Computed values

| Formula | System | Theory | Remark | Isotropic component of the ¹⁷O hyperfine tensor [MHz] | Smallest-magnitude principal value of the ¹⁷O hyperfine tensor [MHz] | Intermediate-magnitude principal component of the oxygen-17 hyperfine interaction [MHz] | Principal ¹⁷O HFCC (largest in magnitude) [MHz] |
|---|---|---|---|---|---|---|---|
| amorphous phase of In-Ga-Zn-O with 1:1:2 cation stoichiometry | O atom (neighbours Ga at 1.89 Å (which has 4 O), Zn at 1.93 Å (3 O), Zn at 2.02 Å (4 O), In at 2.59 Å (6 O); 3.14 Å from the defect) at an O vacancy holding one H (charge 0; as H on metal; the missing O was bonded to 3 In and 1 Zn; nearest metals Zn at 1.9 Å, In at 2.0 Å, In at 2.3 Å, In at 2.6 Å and Zn at 3.7 Å) | DFT-r2SCAN | not checked against measurements; a learned potential made the glass; it may ionize in a larger cell; this form is never the stable one in HSE06 | -101 | -93.0 | -93.0 | -117 |